Calculated properties

According to rev-vdW-DF2, HBr on bare CoSi$_2$(111) terminated by a Si-Co-Si trilayer (coverage 0.91 per nm², reacted: split into Br (on Co and Si) and H (on Co), 1 Br-H bond opened) (remark: not checked against measurements; other products may be lower) has a reactive adsorption energy from the gas (negative if exothermic) of -1.68 eV. At the ωB97X-D3(BJ) level, gaseous W(PH3)⁺ (sextet, cation of: (phosphine)tungsten) shows a Hirshfeld charge on the W atom of 0.54 e, a Hirshfeld charge on the phosphine ligand of 0.46 e, a Hirshfeld spin population on the W atom of 4.76 and a Hirshfeld spin population on the phosphine ligand of 0.24. According to rev-vdW-DF2//r²SCAN+rVV10, the reaction H2S(g) → S(surface) + H2(g) on initially bare Cu(111), after adsorbing 18.2 S per nm² (0.66 nm² cell) (remark: r2SCAN+rVV10 missed its lab check; a rebuilt layer, which a real surface needn't reach) has a mean reaction energy (from zero up to this coverage) of -0.60 eV. According to r²SCAN, an O atom (bonded to 2 In and 2 Zn; 3.98 Å from the defect) at an O vacancy (charge +2; the missing O was bonded to 2 In and 2 Zn; nearest metals Zn at 2.2 Å, In at 2.4 Å, In at 2.4 Å, Ga at 3.0 Å and Zn at 3.5 Å) in amorphous form of InGaZnO$_4$ (remark: such values missed their lab check; a learned potential made the glass; includes a lasting rearrangement of the glass) has a quadrupole coupling C_Q of ¹⁷O of -2.35 MHz and a field-gradient asymmetry η of 0.25. At the ωB97M-V//ωB97X-D3(BJ) level, the gas-phase dissociative ionization e⁻ + CuH(hfac) → CuH⁺ + hfac + 2 e⁻ (hfac: hexafluoroacetylacetonato) (remark: not checked against measurements) shows a thermochemical threshold energy at 0 K of 12.10 eV. At the HSE level, an Al-for-Sn substitution in rutile tin(IV) oxide (P4$_2$/mnm) (charge 0, spin 1/2, about C2v symmetry, nucleus: Sn with 6 O at 2.07 to 2.10 Å, 3.67 Å from the atom with the most spin, mean of 2 alike) (remark: the isotropic part lacks core polarization) shows an isotropic ¹¹⁹Sn hyperfine coupling a of 22.4 MHz and an axial ¹¹⁹Sn hyperfine coupling b (A∥ = a + 2b) of -0.43 MHz. At the harmonic transition-state theory on RPBE//rev-vdW-DF2 level, the dissociation of adsorbed Cu(CF$_3$C(O)CC(CF$_3$)O) into adsorbed Cu and adsorbed CF$_3$C(O)CC(CF$_3$)O on Al-terminated θ-CuAl$_2$(001) shows a log10 of the forward rate constant in s⁻¹ (200 °C) of 6.1, a log10 of the forward rate constant in s⁻¹ (300 °C) of 7.2 and a log10 of the forward rate constant in s⁻¹ (400 °C) of 8.0. According to r²SCAN+rVV10 on rescaled rev-vdW-DF2 geometries, B substituting for one Ni atom at a depth of 3.3 Å in Ni/Si-terminated NiSi(010) (indexed with b < a < c) (remark: the same calculation in rev-vdW-DF2 missed its lab check on pure metals; metastable, as the impurity lies lower away from the site) has a substitution energy (B taken from gaseous BH3 minus 3/2 H2, Ni returned to ferromagnetic solid Ni) of 1.89 eV and a segregation energy (from the like site 5.0 Å deep, negative if this site is favored) of -0.10 eV. At the DD-PBE0 level, N_O in amorphous Ga-Zn oxide (Ga:Zn = 1:2) (fourfold oxygen site, Zn–O bonds of 1.95, 1.97, 2.00 and 2.02 Å before substitution, ε$_F$ at the CBM, ½N$_2$ and ½O$_2$ as references) (remark: a learned potential made the glass; not checked against measurements, and a related check on crystals missed; one site in one model) shows a formation energy (charge +1) of 6.30 eV and a formation energy (charge -1) of 3.29 eV. At the PBEsol ΔSCF on r²SCAN+rVV10 geometries level, an O atom (bonded to H and C; donating an H bond to O) of intact adsorbed tBuCOOH on amorphous HfO2 with 6.7 OH per nm² (coverage 0.84 per nm²) (remark: not checked against measurements; one small patch, and a learned potential made the glass; at best metastable, as a reacted form is lower) shows a core-level O 1s binding-energy shift (relative to O bonded to H and C in gaseous tBuCOOH) of -1.81 eV. According to RPBE, a Si dangling bond (backed by two O and one Ge) near the interface of SiO2 on Ge(001) (1.1 Å into the amorphous SiO2 from interface 2, total charge 0, reaction: Si-H → bare Si + H in a nearby bond) (remark: one path at one site in one model; the same calculation in HSE06 missed its lab check) has a reaction energy (final less initial state) of 2.18 eV. According to r²SCAN+SOC + Boltzmann transport with a constant mean free path, Zr$_2$Ni$_2$Sn (P4$_2$/mnm) (at the r2SCAN equilibrium geometry) (remark: the same calculation in r2SCAN missed its lab check; the mean Hall coefficient's sign depends on the scattering that is assumed) has an ordinary weak-field Hall coefficient at 295 K (negative if electron-like) (field along a) of -5.02 ×10⁻¹⁰ m³/C, an ordinary weak-field Hall coefficient at 295 K (negative if electron-like) (field along c) of 8.36 ×10⁻¹⁰ m³/C and an ordinary weak-field Hall coefficient at 295 K (negative if electron-like) (averaged over directions) of -0.563 ×10⁻¹⁰ m³/C. At the RPBE//r²SCAN+rVV10 level, the reaction NH2(surface) + HF(g) → F(surface) + NH3(g) on AlN(10-10), with one NH2 on each top Al and one H on each top N, after replacing 1.1 NH2 per nm² by F (in-plane supercell area: 0.93 nm2) (remark: not checked against measurements) shows a mean reaction energy (from zero up to this coverage) of -1.55 eV. According to transition-state theory on r²SCAN+rVV10, the reaction C11H19O2* + H2O → Hthd + OH* at a full inhibitor layer of 2,2,6,6-tetramethyl-3,5-heptanedione (enol) (bound by Hthd → C11H19O2* + ½ H2; 1.3 per nm²) on pristine W(110) (in-plane cell area 1.48 nm², pressure of the gas 10 Pa) (remark: this method missed its lab check on layers' densities and losses; a higher saddle may lie on the way) has a Arrhenius activation energy of the reaction from the adsorbed state (250 °C) of 0.53 eV, a log10 of the prefactor of the reaction from the adsorbed state in s⁻¹ (250 °C) of 11.4, a log10 of the rate constant of the reaction from the adsorbed state in s⁻¹ (250 °C) of 6.3, a log10 of the reverse rate constant in s⁻¹ (250 °C) of 12.6 and a log10 of the reaction probability per collision (250 °C) of -23.3. At the r²SCAN level, interfacial H at coincident Ru(0001)/TaN(0001) (WC type, N-terminated) (area per solute 1.01 nm², supercell with 16:13 surface cells, rotation angle 13.9°, in-plane strains in TaN of 2.2% and 2.2%) (remark: this method missed its lab check; an idealized interface, with no sites tried inside the TaN; the fracture surfaces are metastable) shows a Rice-Wang change in the work of separation per solute atom (negative if embrittling) (solute on the TaN fracture surface) of -1.58 eV and a change in the work of separation per area (solute on the TaN fracture surface) of -0.25 J/m². At the ωB97M(2)//PBE0-D3(BJ) level, the gas-phase reaction SiH3Me → SiHMe + H2 (remark: the same calculation in ωB97M-V missed its lab check) shows an activation enthalpy at 298 K (one step) of 262.7 kJ/mol.